{"compound": "Sr2MgAu3Al4", "space_group": "#21", "system": "lead incorporated on the aluminum sublattice (Pb_Al) (site 1 of 3), 1 in 12", "method": "r2SCAN-L", "remark": "doubtful: it includes the strain energy of another functional's geometry", "ΔE_sub [eV]": 0.8}